Calculated properties

Calculations on the Mg_Al defect in ordered Ga0.2Al0.8P [Imm2] (Wyckoff 4d, x = 0, y = 0.2, z = 0.0) with HSE yield an E(−1/0) - E_VBM of 0.07 eV and an E_CBM - E(−1/0) of 2.20 eV.